We ran DFT (r2SCAN) on an O atom (bonded to 2 In and 1 Ga at 1.83 to 2.13 Å) (the lower in coupling of 2 such) in low-density amorphous structure of InGaZnO₄ at 5.53 grams per cubic centimetre (sample 6, generated by quenching, no defect introduced) (remark: such values missed their lab check; a learned potential made the glass; the sign means little, as η is near 1) and found that its ¹⁷O quadrupolar coupling constant C_Q is -4.46 MHz and its quadrupolar asymmetry is 0.97. When an O atom (neighbours Zn at 1.99 Å (which has 4 O), In at 2.08 Å (5 O), In at 2.08 Å (5 O); 2.75 Å from the defect) at an O vacancy (charge 0; the missing O was bonded to 1 In and 2 Ga; nearest metals Ga at 1.6 Å, Ga at 1.6 Å, In at 2.1 Å, Zn at 3.2 Å and In at 3.2 Å) in a-In–Ga–Zn–O with cation ratio In:Ga:Zn = 2:1:1 is calculated with DFT (r2SCAN) (remark: such values missed their lab check; a learned potential made the glass; the sign means little, as η is near 1), the ¹⁷O quadrupolar coupling constant C_Q is -3.55 MHz and the quadrupolar asymmetry is 0.97.